Calculated properties

## hexagonal Ti4AuGaC2 (No. 187), (11-20) surface, 7.6 Å thick film
HSE06 results
calculated energy band gap: 0.00 eV

## AgIn5, (110) slab, approximately 9 Å thick, with Ga on the outermost In sites
vdW-DF2 results
calculated energy band gap: 0.00 eV

## tetragonal NiAu (No. 129)
PBEsol+DMFT results
calculated energy band gap: 0.00 eV

## ScPdCuSn (F-43m), (110) surface, 6.8 Å film
r2SCAN results
calculated energy band gap: 0.00 eV

## orthorhombic CaH2F4 (No. 70), (010) surface, 5.0 Å thick film
HSE06 results
calculated energy band gap: 9.31 eV

## rhombohedral K2MnGeF6 (No. 148), (10-10) surface, 3.5 Å thick film
r2SCAN results
calculated energy band gap: 3.19 eV

## hexagonal La3Ir2PtSn3 (No. 189), (10-10) surface, 6.5 Å thick film
HSE12s results
calculated energy band gap: 0.00 eV

## tetragonal Ti3FeIr2 (No. 123)
BLYP results
calculated energy band gap: 0.00 eV

## orthorhombic ScAgSnS3 (No. 63), (010) surface, 20.5 Å thick film
PBEsol results
calculated energy band gap: 0.81 eV

## Sr2SeBr2 (R-3m), sheet, 1 layer
vdW-DF-C09 results
calculated energy band gap: 3.73 eV

## Nb3Se4 (P63/m), (0001) surface, 8.6 Å film
PBEsol results
calculated energy band gap: 0.00 eV
observed: bulk Nb3Se4 (Nb3Te4 type, P63/m): band gap 0 eV (a metal, no gap)

## hexagonal NbV2 (No. 194), (10-10) surface, 8.7 Å thick film
r²SCAN+SOC results
calculated energy band gap: 0.00 eV

## monoclinic Na2ZnPH (No. 11)
r²SCAN+D3(BJ)-ATM results
calculated energy band gap: 1.86 eV

## monoclinic La5Pt2 (No. 15)
WC results
calculated energy band gap: 0.00 eV

## trigonal RaCa2As2 (No. 164)
HSE06 results
calculated energy band gap: 2.12 eV

## orthorhombic TiW3 (No. 71), (010) surface, 4.4 Å thick film
HSE06 results
calculated energy band gap: 0.00 eV